First-principles data

| compound | symmetry | system | theory | result |
|---|---|---|---|---|
| Ga₂LaNiRu | #129 | neutral Ru-on-Ga antisite defect (5-fold site), 30-atom cell, from the pure elements | r²SCAN | E_f 1.7 eV |
| Se₂SnZn | #59 | neutral O at an interstitial site, 32-atom cell | r²SCAN | max. displacement of host atoms 1.254 Å |